{"compound": "amorphous Co–Ni–Zr–Hf (57 at.% Co, 18 at.% Ni, 14 at.% Zr and 11 at.% Hf)", "method": "r²SCAN", "remark": "a learned potential made the glass", "ρ [g/cm^3]": 9.476, "average bond length [Å]": 2.664, "formation energy per atom [eV/atom]": -0.101}